Calculated properties

When Sr2TeSeV4O16 (C2/m) is calculated with DFT (PBEsol) (remark: doubtful: the cell and its end members may not have kept one structure), the mixing energy relative to SrTeV₂O₈ and SrSeV₂O₈ in the C2/m structure is 2.292 meV atom⁻¹.